At the PET-MAD-S 1.6 (machine-learned potential) level, a neutral missing As atom (VAs) in Sr2AsF in No. 123 (-3% biaxial strain in the (001) plane of the ordered structure, 32-atom supercell, referenced to the pure elements) shows a defect formation enthalpy ΔH_f of 4.81 eV.